DFT results

r2SCAN+rVV10 run on α-cristobalite SiO2(101) with 4.9 × 10¹⁴ F atoms per cm², ligand transfer F* + SiHCl(CH3)2 → H* + SiFCl(CH3)2, which hands H to a top Si atom (originally bonded to 3 O and 1 F), A = 1.63 nm² per surface cell finished: r(H–Si) for the newly formed bond, product = 1.46 Å
DD-PBE0 on HSE06 geometries run on monoclinic HfO2 (P21/c, No. 14), (W_Hf + Al_Hf) complex, charge -2, spin 3/2, about C1 symmetry, nucleus: O with 2 Hf at 2.04 to 2.13 Å and 1 W at 2.16 Å, 2.16 Å from the atom with the most spin finished: isotropic hyperfine parameter a for ¹⁷O = 2.59 MHz, uniaxial hyperfine constant b of the oxygen-17 nucleus (A∥ = a + 2b) = 1.14 MHz, CQ(¹⁷O) = -2.39 MHz, Voronoi spin population of the atom = 0.071 electrons